DFT results

gaseous WCl3, name: tungsten trichloride; B2GP-PLYP-D3(BJ)//ωB97X-D3(BJ) (remark: not checked against measurements); vertical ionization energy: 8.34 eV; vertical electron affinity: 1.53 eV; electron affinity (adiabatic): 1.74 eV; vertical photodetachment energy of the anion: 2.52 eV
freestanding monolayer h-BN with Ti substituted at the N site; rev-vdW-DF2 (remark: the same atoms are lower as another defect; the conduction band edge is a weakly bound state; such values missed their lab check); (2+/1+) defect level below the bottom of the conduction band: 5.89 eV; (1+/0) defect level below the bottom of the conduction band: 3.51 eV; (0/1−) defect level below the bottom of the conduction band: 0.98 eV
gas-phase reaction As(vinyl)Cl2 → AsCl2 + vinyl; a collision-limit estimate on CCSD(T)//PBE0-D3(BJ) (remark: not checked against measurements); log10 of the upper limit to the high-pressure-limit rate constant (s⁻¹) at 200 °C: -13.3; log10 of the upper limit to the high-pressure-limit rate constant (s⁻¹) at 300 °C: -7.7; log10 of the upper limit to the high-pressure-limit rate constant (s⁻¹) at 400 °C: -3.7
gaseous SeH(OEt), name: ethoxohydridoselenium; ωB97M-V//ωB97X-D3(BJ); contribution of selenium 4p atomic orbitals to the molecular orbital that loses an electron on vertical ionization: 88 %; contribution of oxygen 2p atomic orbitals to the molecular orbital that loses an electron on vertical ionization: 8 %; hole-orbital RMS radius (vertical ionisation): 1.5 Å